{"formula": "carbon diselenide (CSe2)", "sg": "P-3m1", "xc": "HSE06 hybrid DFT", "remark": "doubtful: it includes the strain energy of another functional's geometry", "formation enthalpy [eV/atom]": 1.6}
{"formula": "Ba2ZnO2Cl2", "sg": "C2/m", "xc": "r2SCAN meta-GGA", "formation enthalpy [eV/atom]": -2.6}
{"formula": "Zn2SiO4", "sg": "I-42d", "xc": "r2SCAN meta-GGA", "formation enthalpy [eV/atom]": -2.3, "experiment": "Zn2SiO4 (R-3): formation enthalpy = -1636.7 kJ/mol, or -2.4233 eV/atom (298 K)"}
{"formula": "Nb2WSe6", "sg": "C2/m", "xc": "rVV10", "formation enthalpy [eV/atom]": -0.6}
{"formula": "Nb2AgCo3", "sg": "R-3m", "xc": "MACE-MPA-0 (machine-learned potential)", "formation enthalpy [eV/atom]": 0.2}
{"formula": "ZnCdHg4S2Se4", "sg": "Cm", "xc": "r2SCAN meta-GGA", "formation enthalpy [eV/atom]": -0.4}
{"formula": "AuCuIn2Sn4", "sg": "P3m1", "xc": "BLYP", "remark": "doubtful: it includes the strain energy of another functional's geometry", "formation enthalpy [eV/atom]": 0.1}
{"formula": "platinum(IV) selenide (PtSe2)", "sg": "R-3m", "xc": "rev-vdW-DF2", "formation enthalpy [eV/atom]": -0.4}
{"formula": "PtTaF6", "sg": "Fm-3m", "xc": "r2SCAN meta-GGA", "formation enthalpy [eV/atom]": -2.4}
{"formula": "Ni4Ag3In3", "sg": "P2/m", "xc": "MACE-MPA-0 (machine-learned potential)", "formation enthalpy [eV/atom]": 0.0}
{"formula": "V4WIr5", "sg": "P4/mmm", "xc": "TPSS", "formation enthalpy [eV/atom]": -0.5}
{"formula": "BeHgZn3Te5", "sg": "Imm2", "xc": "SCAN+rVV10", "formation enthalpy [eV/atom]": -0.4}
{"formula": "SnGe12C3", "sg": "Pm", "xc": "PET-OMat-S (machine-learned potential)", "formation enthalpy [eV/atom]": 0.4}
{"formula": "Ta5VCoSb", "sg": "Pmm2", "xc": "SevenNet-l3i5 (machine-learned potential)", "formation enthalpy [eV/atom]": -0.1}
{"formula": "HfZrGe2As2", "sg": "P4mm", "xc": "r2SCAN meta-GGA", "formation enthalpy [eV/atom]": -0.8}
{"formula": "Al2SeS", "sg": "R3m", "xc": "PBEsol+D3", "formation enthalpy [eV/atom]": -0.8}
{"formula": "U2Cr3Si", "sg": "P6_3/mmc", "xc": "HSE06 hybrid DFT", "remark": "doubtful: it includes the strain energy of another functional's geometry", "formation enthalpy [eV/atom]": 0.4}
{"formula": "CdPb4SeTe4", "sg": "Imm2", "xc": "SevenNet-l3i5 (machine-learned potential)", "formation enthalpy [eV/atom]": -0.4}
{"formula": "Nb3Mn5Co3Al", "sg": "P3m1", "xc": "PET-OMat-S (machine-learned potential)", "formation enthalpy [eV/atom]": -0.2}
{"formula": "KH3Cu2S2O10", "sg": "C2/m", "xc": "DFT (PBEsol)", "formation enthalpy [eV/atom]": -1.3}
{"formula": "TiWPd2Si2", "sg": "P21/m", "xc": "DFT (PBEsol)", "formation enthalpy [eV/atom]": -0.6}
{"formula": "Mg2Zn2S3Se", "sg": "R-3m", "xc": "r2SCAN meta-GGA", "formation enthalpy [eV/atom]": -1.1}
{"formula": "In2SSe2", "sg": "Immm", "xc": "RPA@r2SCAN", "formation enthalpy [eV/atom]": -0.6}
{"formula": "Y5Nb2O12", "sg": "C2/m", "xc": "MACE-MPA-0 (machine-learned potential)", "formation enthalpy [eV/atom]": -3.4}